Simulation summary

gaseous Ir(NH2)2, name: diamidoiridium by B2GP-PLYP-D3(BJ)//ωB97X-D3(BJ) (remark: not checked against measurements; spin-contaminated; this method's vertical and adiabatic electronic energies are in an impossible order, so at least one is poor) -> adiabatic electron affinity 1.13 eV
gaseous MoO, name: molybdenum monoxide by PBE0-D3(BJ)//ωB97X-D3(BJ) (remark: a ground state's spin is unsure) -> adiabatic electron affinity 0.92 eV